Calculated properties

WC gives Si3C2Ge (P3m1) (at 8 GPa) a cell volume per atom of 12.6 A^3/atom.
GGA-PBEsol gives monoclinic Zn2Al3 (C2/m, #12) (+1% (100) biaxial strain) a mean density of states in a window of roughly ±0.2 eV centred on E_F of 0.351 states/eV per atom, an E_strain of 0.595 meV per atom and an average of the two in-plane principal stresses (tension taken as positive) of 0.989 GPa.
PBE+D3(BJ) predicts that monoclinic HfWSi2O8 (C2/m, #12) has a cell volume per atom of 12.3 A^3/atom.
non-SCC DFTB (tight binding) predicts that 3C-SiC (-1.5% [001] uniaxial strain) has an E_strain of 2.634 meV per atom and a σ (uniaxial, tension positive) of -5.328 GPa.
HSE06 gives MgScYO4 (Aem2) (at 6 GPa) a calculated minimum direct energy gap of 5.328 eV.
Stillinger-Weber (force field) gives 8H-ZnS (+2.4% (0001) biaxial strain, out-of-plane dimension fixed) an E_strain of 10.94 meV per atom and an average of the two in-plane principal stresses (tension taken as positive) of 3.600 GPa.
AM05 predicts that TaNbRu2 (P4/mmm) (-3.6% biaxial strain in the (001) plane) has a lowest optical phonon frequency at Γ (imaginary shown as negative) of 97.69 cm^-1.
LDA predicts that cubic In2Ge2O7 (Fd-3m, #227) has an electron effective mass m* of 0.21 m_0.
GGA-PBEsol predicts that trigonal LaYO3 (P3m1, #156) has a length of lattice vector a of 3.779 angstrom, a length of lattice vector c of 5.913 angstrom, a theoretical density of 6.263 g/cc, an average nearest-neighbour interatomic distance of 2.305 angstrom, a smallest first-neighbour distance of lanthanum of 2.326 angstrom and a distance from La to its farthest first-shell neighbor of 2.582 angstrom.
vdW-DF predicts that monoclinic CrMnP2S6 (C2, #5) (+1% (001) biaxial strain) has a net magnetization of 0.81 μ_B/atom.
GGA-PBE gives tetragonal ZrO2 (+4.5% shear deformation between [001] and [100]) a lowest optical phonon frequency at Γ (imaginary shown as negative) of 82.32 cm^-1.
MACE-MPA-0 (machine-learned potential) gives cubic FePtNi6 (Fm-3m, #225) (-4.5% [111] uniaxial strain) an E_strain of 26.28 meV per atom and a σ (uniaxial, tension positive) of -15.96 GPa.